According to DFT (PBEsol), the (010) In1 Na5 O4 surface (Pmmn, No. 59) (11.4 Å film) has a VBM depth below vacuum of 3.68 eV.
At the HSEsol level, the (100) Be1 Cd3 Te4 surface (I-42m, No. 121) (6.3 Å film) shows a VBM depth below vacuum of 5.62 eV.
According to r2SCAN meta-GGA, the (010) Cu2 Hg1 Se1 Si1 Te3 surface (Cm, No. 8) (12.8 Å film) (remark: doubtful: the cells may differ in a second way, such as a distortion that only some of them made, so their differences needn't come from the stated change) has a VBM depth below vacuum of 5.34 eV.
At the DFT (PBEsol) level, the (010) Al3 Ga2 P3 Sb2 surface (Imm2, No. 44) (10.1 Å film) shows a VBM depth below vacuum of 4.73 eV.
According to HSE06 hybrid DFT, a (010) thin film of sodium metagallate (NaGaO2) (about 7 Å thick, with K for the outermost Na) has a VBM depth below vacuum of 5.95 eV.
At the DFT-LDA level, the (10-10) beta-sodium azide surface (8.4 Å film) shows a VBM depth below vacuum of 4.47 eV.
According to HSE06 hybrid DFT, the (11-20) surface of Hg2Zn2SeTe3 (P3m1) (4.4 Å film) has a VBM depth below vacuum of 5.98 eV.
At the HSEsol level, the (010) Ga2 O7 Ti2 surface (P2_1/c, No. 14) (4.9 Å film) shows a VBM depth below vacuum of 8.16 eV.
At the N12 level, the (110) Cu2 Hg1 S4 Sn1 surface (Pmn2_1, No. 31) (10.1 Å film) shows a VBM depth below vacuum of 4.82 eV.
At the HSE06 hybrid DFT level, the (100) surface of Ag2SnTe3 (Cmc21) (6.7 Å film) shows a VBM depth below vacuum of 5.68 eV.
At the r2SCAN meta-GGA level, the (110) Ba3 Bi4 Sc2 surface (C2/m, No. 12) (13.8 Å film) shows a VBM depth below vacuum of 3.50 eV.
According to DFT (PBEsol), the (001) surface of Rb2SrSnTe4 (I-42m) (19.9 Å film) has a VBM depth below vacuum of 5.24 eV.
At the r2SCAN meta-GGA level, the (010) As2 La3 P1 surface (Immm, No. 71) (12.1 Å film) shows a VBM depth below vacuum of 3.80 eV.
According to HSE06 hybrid DFT, chlorine at the oxygen position (ClO) (1-fold site) in a sheet of copper sulphate (CuSO4) (1 in 16) (remark: not the ground state; doubtful) has a VBM depth below vacuum of 5.80 eV.
At the mTASK level, the (100) Ag2 Br1 Cl1 surface (Fmm2, No. 42) (5.6 Å film) shows a VBM depth below vacuum of 5.86 eV.
At the r2SCAN+SOC level, the (010) Cu2 Mg1 Se3 Si1 Te1 surface (Cm, No. 8) (16.3 Å film) shows a VBM depth below vacuum of 5.53 eV.